Calculated properties

Q: What does r2SCAN+rVV10 give for an isolated sheet of TiSbSe$_4$ [C2/m] (N = 3 layers)?
A: The density of states within about 0.2 eV of the Fermi level is 0.345 states/eV per atom.

Task: estimate the PBEsol+D3 result for a neutral Li interstitial in CsClF6 [R-3] (24-atom cell).
Answer: computed gap between filled and empty levels 0.859 eV

Task: estimate the SevenNet-l3i5 (machine-learned potential) result for Si incorporated on the P sublattice in hexagonal bismuth orthophosphate [P3$_1$21] (site fraction 1/6).
Answer: substitution energy 0.79 eV

Task: estimate the PBEsol+U result for the (001) surface of VAlF$_5$ [Immm] (11.3 Å thin film).
Answer: largest spin moment on one atom 2.841 μB

Q: What does HSE06 hybrid DFT give for Cu incorporated on the Rh sublattice in ZrRhAu [I4mm] (site fraction 1/9)?
A: The density of states within about 0.4 eV of the Fermi level is 0.361 states/eV per atom.

Task: estimate the HSE06 hybrid DFT result for the (100) surface of In2GaAlTe4 [I-42m] (8.3 Å film).
Answer: electron affinity 4.75 eV

Task: estimate the DFT-LDA result for Zr$_4$AgZn [P4/mmm] (remark: doubtful: it includes the strain energy of another functional's geometry).
Answer: formation energy -0.15 eV/atom

Q: What does DFT-LDA give for In$_2$SiS$_3$ [P$\bar{1}$]?
A: The computed band gap is 1.39 eV.

Task: estimate the mBEEF result for a neutral Ir-on-Sc antisite in Sc$_2$IrCrO$_8$ [Cmmm] (simulation box of 24 atoms).
Answer: density of states within about 0.4 eV of the Fermi level 0.385 states/eV per atom, spin polarisation near the Fermi level 39.31 %, net spin moment of the cell 3.993 μB and largest spin moment on one atom 2.293 μB

Task: estimate the r2SCAN+SOC result for the (110) surface of Y$_3$Au$_2$Ga [P4/mmm] (7.5 Å thin film).
Answer: computed band gap 0.00 eV

Q: What does r2SCAN+D3(BJ) give for Ca$_2$MgPt$_4$Ge$_3$ [C222]?
A: The density of states within about 0.4 eV of the Fermi level is 0.462 states/eV per atom.

Q: What does PET-OMat-S (machine-learned potential) give for the (001) surface of Rb$_2$CuCl$_2$Br$_2$ [Cmce] (3.6 Å thin film)?
A: The surface energy is 0.09 J/m2.

Task: estimate the HSE06 hybrid DFT result for Sr2Ca2S3O [Imm2].
Answer: formation energy -2.32 eV/atom

Q: What does DFT (PBEsol) give for O incorporated on the P sublattice (4-fold site) in LaCu$_4$P$_3$ [P4/mmm] (site fraction 1/12)?
A: The substitution energy is -0.35 eV.

Q: What does r2SCAN+SOC give for the (110) surface of WMo$_2$Ge$_4$Si$_2$ [Fmm2] (8.0 Å thin film)?
A: The work function is 4.75 eV.

Task: estimate the HSE06 hybrid DFT result for the (101) surface of Tl2SeCl2Br4 [I4/m] (17.4 Å film).
Answer: ionization energy 7.08 eV